Calculated properties

| crystal | space group | theory | bulk modulus K [GPa] |
|---|---|---|---|
| V2Fe3 | #139 | DFT (r2SCAN) | 147 |
| TbFe(CN)6·4H2O | #63 | r²SCAN+rVV10 | 39 |